DFT results

LAK ΔSCF on r²SCAN geometries gives an In atom (neighbours O at 2.12, 2.14, 2.21 and 2.31 Å; H at 1.80 Å; nearest metal In at 3.14 Å; 1.8 Å from the defect) at an O vacancy holding one H (charge -1; as H on metal; the missing O was bonded to 2 In and 2 Zn; nearest metals In at 2.0 Å, Zn at 2.0 Å, In at 2.5 Å, Zn at 2.8 Å and Ga at 3.6 Å) in amorphous form of InGaZnO4 (remark: not checked against measurements; a learned potential made the glass; it may ionize in a larger cell; metals trap two of the electrons, and in HSE06 such forms are almost never as stable as charge +1; without the cell's charged background, about 0.2 eV higher per unit of positive charge) a core-level In 3d binding-energy shift (relative to its element's mean in the defect-free film) of 0.34 eV.
optB88-vdW//r²SCAN+rVV10 gives tricarbonyl(trimethylenemethane)ruthenium adsorbed on a full inhibitor layer of bis(dimethylamino)dimethylsilane (bound by SiMe2(NMe2)2 + H* → SiC4H12N* + C2H7N; 0.7 per nm²) on methylated amorphous SiO2 (a model of SiOCH), with 2.8 Si-CH3 and 1.4 OH per nm² (1.45 nm² cell) (remark: not checked against measurements; one patch of a glass that a learned potential made; the slab may have a lower form) a molecular adsorption energy (negative if bound) of -0.80 eV.